Task: estimate the HSE06 hybrid DFT result for a vacancy on the La sublattice adjacent to a N-on-O substitution (V_La–N_O) in hexagonal lanthanum oxide (charge +1, spin 1/2, on the O site with 4 La at a mean 2.39 Å, about C1 symmetry, nucleus: La with 7 O at 2.35 to 2.68 Å and 1 N at 3.24 Å, 3.24 Å from the atom with the most spin) (remark: the isotropic part lacks core polarization).
Answer: principal ¹³⁹La hyperfine value (smallest in size) 0.46 MHz, principal ¹³⁹La hyperfine value (middle in size) -2.41 MHz and principal ¹³⁹La hyperfine value (largest in size) -3.40 MHz